| compound | symmetry | system | method | remark | net moment [μB/atom] |
|---|---|---|---|---|---|
| Fe8 Si1 | No. 139 | (101) surface plane, 12.5 Å thick film | HSE06 | - | 2.5 |
| Au1 Ti1 | - | (100)-oriented film, thickness ≈ 14 Å | vdW-DF | - | 0.4 |
| Al1 Fe1 Ru1 Ta1 | No. 216 | (110) surface plane, 4.2 Å thick film | r²SCAN | - | 0.4 |
| In1 Ni2 Np2 | No. 127 | (100) surface plane, 10.5 Å thick film | HSE06 | not the ground state | 1.6 |